First-principles data

At the r²SCAN level, the Mo(i)[0] defect in ordered W0.5Mo1.5C (space group P2, monoclinic) (simulation box of 24 atoms) shows a max. displacement of host atoms of 0.718 Å.